gaseous PbMe2 (name: dimethyllead) was studied in r²SCAN-D4//ωB97X-D3(BJ) (remark: not checked against measurements), where its vertical ionization energy equals 7.85 eV, its adiabatic ionization energy equals 7.56 eV, its vertical electron affinity equals 0.67 eV, its adiabatic electron affinity equals 0.78 eV and its anion vertical detachment energy equals 0.78 eV. V_N near the SiO2/GaN interface on the polar faces of GaN (1.3 Å into the GaN from interface 1, the Ga face, (0001), of GaN against SiO2, at a site bonded to 4 Ga, Fermi level at the VBM of GaN, against N2 molecules) was studied in r2SCAN meta-GGA (remark: one site in one model; not checked against measurements), where its formation energy (charge -2) equals 9.14 eV and its formation energy (charge -3) equals 12.70 eV.